1. CoCu4Sn [F-43m]: DFT-r2SCAN (remark: not the ground state) density of states within about 0.2 eV of the Fermi level 0.447 states/eV per atom, spin polarisation near the Fermi level -19.34 %, elastic constant C11 173.6 GPa, elastic constant C12 92.21 GPa, elastic constant C44 -759.5 GPa
2. Ag$_2$Bi$_2$S$_3$Se [C2]: DFT-r2SCAN (remark: without LO-TO splitting) top optical phonon 269 cm-1